DFT results

Within rev-vdW-DF2, TaHf7N4 (#156) (in the unit cell of TaNb7N4) is found to have a DOS near EF (about ±0.4 eV) of 0.546 states/eV per atom. Within WC, V4Pd4AgAu3 (#5) is found to have a DOS near EF (about ±0.4 eV) of 0.820 states/eV per atom and a highest spin moment of any atom of 0.003 μB. Within rMS-RPBEl, TaPt3Se8 (C2/m) (+1.6% uniaxial strain along [001]) is found to have a DOS near EF (about ±0.4 eV) of 0.281 states/eV per atom. Within DFT (LDA), UCoAl4 (#189) (+3% [0001] uniaxial strain) is found to have a DOS near EF (about ±0.4 eV) of 1.283 states/eV per atom, a spin polarization around the Fermi energy of 37.69 % and a highest spin moment of any atom of 1.282 μB.